Simulation summary

With PBEsol, we obtain for zinc-blende boron monophosphide (at 20 GPa) a lattice constant a of 4.375 Å, a density of 3.314 g/cm³, a mean distance to the nearest neighbour of 1.895 Å, a shortest distance from B to its first shell of neighbours of 1.895 Å, a longest distance from B to its first shell of neighbours of 1.895 Å and a change in volume of -9.372 %. Experiment gives BP (F-43m) at ambient pressure a = 4.538 Å. Experiment gives BP (zincblende, F-43m) at ambient pressure a density of 2.94 g/cm³. Calculations on alpha-titanium in P6_3/mmc (at 10 GPa) with PBEsol yield a lattice constant a of 2.824 Å, a lattice constant c of 4.473 Å, a density of 5.147 g/cm³, a mean distance to the nearest neighbour of 2.768 Å, a shortest distance from Ti to its first shell of neighbours of 2.768 Å and a longest distance from Ti to its first shell of neighbours of 2.824 Å. As measured, Ti (hcp, P63/mmc) at ambient pressure has a = 2.95, c = 4.68 Å (298 K). As measured, Ti (α, hexagonal close-packed, P63/mmc) at ambient pressure has a density of 4.51 g/cm³ (298 K). With PBEsol, we obtain for trigonal Mg2CaSb2 in P-3m1 a lattice constant a of 4.642 Å, a lattice constant c of 7.463 Å, a density of 3.960 g/cm³ and a mean distance to the nearest neighbour of 2.920 Å. Experiment gives Mg2CaSb2 (P-3m1) a = 4.66, c = 7.58 Å (Al2CaSi2 type, X-ray diffraction) and a density of 3.95 g/cm³ (Al2CaSi2 type, direct density measurement). With PBEsol, we obtain for fcc calcium metal a lattice constant a of 5.457 Å, a density of 1.638 g/cm³, a mean distance to the nearest neighbour of 3.859 Å and a mean distance from Ca to its 12 nearest neighbours of 3.859 Å. Experimentally, it has a = 5.56 Å (fcc, X-ray diffraction) and a density of 1.55 g/cm³ (fc cubic, 293 K). Calculations on trigonal AlInPAs in P3m1 with PBEsol yield a lattice constant a of 4.079 Å, a lattice constant c of 6.695 Å, a density of 4.265 g/cm³, a mean distance to the nearest neighbour of 2.436 Å, a shortest distance from As to its first shell of neighbours of 2.483 Å and a longest distance from As to its first shell of neighbours of 2.633 Å. With PBEsol, we obtain for tetragonal SnPb2S2Se in I4/mmm (+1.5% biaxial strain in the (001) plane) a lattice constant a of 4.241 Å, a lattice constant c of 17.69 Å, a density of 7.057 g/cm³, a mean distance to the nearest neighbour of 2.928 Å, a shortest distance from S to its first shell of neighbours of 2.886 Å and a longest distance from S to its first shell of neighbours of 3.001 Å. With PBEsol, we obtain for tetragonal GaInN2 in P-4m2 (+1% biaxial strain in the (110) plane) a lattice constant a of 3.335 Å, a lattice constant c of 4.834 Å, a density of 6.568 g/cm³, a mean distance to the nearest neighbour of 2.020 Å, a shortest distance from Ga to its first shell of neighbours of 1.978 Å and a longest distance from Ga to its first shell of neighbours of 1.978 Å. Calculations on trigonal Al2BP3 in P3m1 (-0.8% biaxial strain in the (0001) plane) with PBEsol yield a lattice constant a of 3.606 Å, a lattice constant c of 9.168 Å, a density of 2.537 g/cm³, a mean distance to the nearest neighbour of 2.160 Å, a shortest distance from B to its first shell of neighbours of 1.966 Å and a longest distance from B to its first shell of neighbours of 2.166 Å. With PBE+D3(BJ), we obtain for 2H-stannic sulfide a lattice constant a of 3.671 Å, a lattice constant c of 5.794 Å, a density of 4.489 g/cm³ and a mean distance to the nearest neighbour of 2.585 Å. In the lab, it shows a = 3.639, c = 5.868 Å (berndtite C6) and a density of 4.5 g/cm³ (288 to 298 K). Calculations on rock-salt cadmium monoxide with PBEsol yield a lattice constant a of 4.703 Å, a density of 8.201 g/cm³ and a mean distance to the nearest neighbour of 2.351 Å. Experimentally, it has a = 4.689 Å (cubic, 300 K) and a density of 8.192 g/cm³ (cubic). Calculations on beta-Sn in I41/amd with PBEsol yield a lattice constant a of 5.828 Å, a lattice constant c of 3.162 Å, a density of 7.340 g/cm³, a mean distance to the nearest neighbour of 3.019 Å, a shortest distance from Sn to its first shell of neighbours of 3.019 Å and a longest distance from Sn to its first shell of neighbours of 3.162 Å. In the lab, it shows a = 5.83, c = 3.18 Å (β) and a density of 7.28 g/cm³ (white tin, 293 K). With PBEsol, we obtain for tetragonal AlIn2P3 in I-4m2 a lattice constant a of 4.056 Å, a lattice constant c of 17.21 Å, a density of 4.098 g/cm³ and a mean distance to the nearest neighbour of 2.461 Å.